Calculated properties

Formula, Space group, Case, Theory, Result
Y6Ge2As3Se, P-1, "neutral Se-on-Ge antisite, 36-atom cell", r2SCAN+SOC, electronic density of states near the Fermi level (within about 0.4 eV) 0.237 states/eV per atom
Cr3Ga4, "C2/m, no. 12", "antimony atom occupying a chromium lattice site (Sb_Cr) (next to 5 Cr and 7 Ga), site fraction 1/18", r²SCAN, near-E_F spin polarization 3.63 %; net spin magnetisation per cell 56.75 μ_B; highest spin moment of any atom 3.589 μ_B